Computed values

We ran DFT-r2SCAN on AcRhPuO6 (P312) and found that its Rh–O nearest-neighbor distance is 2.03 Å, its Pu–O nearest-neighbor distance is 2.09 Å and its Ac–O nearest-neighbor distance is 2.51 Å.